Calculated properties

When the oxygen vacancy with 2 neighboring O replaced by 2 N near the interface between amorphous SiO2 and amorphous InGaZnO4 (model 2) (1.3 Å into the amorphous InGaZnO4 from interface 2) is calculated with DFT-HSE06 (remark: one site in one model; the defect moves or rebonds away from this site; includes a wider rearrangement of the stack; an unsure charge correction; this method missed its lab check), the thermodynamic transition level ε(+6/+5) relative to the valence band maximum of amorphous InGaZnO4 is 1.52 eV.